RPBE-D3//r²SCAN+rVV10 gives hexafluoroacetylacetone (enol) adsorbed on amorphous SiO2 with 2.1 OSiMe3 and 2.1 OH per nm² (undissociated, 0.69 molecules/nm²) (remark: not checked against measurements; one small patch, and a learned potential made the glass; the surface is metastable, as it has a lower form) an E_ads (negative for stable adsorption) of -0.43 eV. ωB97M-V//r²SCAN+rVV10 predicts that adsorbed SiI₄ on unpassivated Si(100) with a p(2×2) buckled-dimer reconstruction (undissociated, 0.85 molecules/nm²) (remark: the same calculation in r2SCAN+rVV10 missed its lab check; at best metastable, as a reacted form is lower in r2SCAN+rVV10) has an E_ads (negative for stable adsorption) of -0.81 eV. RPBE-D3//r²SCAN+rVV10 gives CF3 adsorbed on hydroxylated α-Al2O3(0001), with 15.3 bridging OH per nm² (coverage 0.73 per nm², intact) (remark: not checked against measurements) an E_ads (negative for stable adsorption) of -0.22 eV. ωB97M-V//r²SCAN+rVV10 predicts that SiF2 adsorbed on hydroxylated monoclinic HfO2(-111), with 2.3 terminal OH and 2.3 bridging OH per nm² (coverage 0.76 per nm², intact) (remark: not checked against measurements) has an E_ads (negative for stable adsorption) of -2.08 eV. RPBE//rev-vdW-DF2 gives CH₃NH₂ adsorbed on the Ru(10-11) surface (remark: the same calculation in rev-vdW-DF2 missed its lab check) an adsorption energy (negative values indicate binding) of -0.74 eV and a ΔE_form with CH₄, NH₃ and H₂ gases as the energy reference of 0.42 eV. r²SCAN+rVV10//rev-vdW-DF2 predicts that O-precovered Mo(110) (6.2 O per nm²) with adsorbed HCOOH (supercell area of 1.12 nm²) (remark: the same calculation in rev-vdW-DF2 missed its lab check on clean surfaces; the layer rearranges into a higher form than its reference, and a lower one may exist) has an adsorption energy (negative values indicate binding) of -1.44 eV and a coverage-induced change in adsorption energy from the clean surface (positive if weaker) of 0.49 eV.